Calculations on the (11-20) surface of MgZnSe2 [R3m] (16.6 Å film) with DFT-PBEsol yield a calculated electronic band gap of 1.8 eV.

Calculations on Ni3Au2 [R-3m] with DFT-PBEsol yield a calculated electronic band gap of 0.0 eV.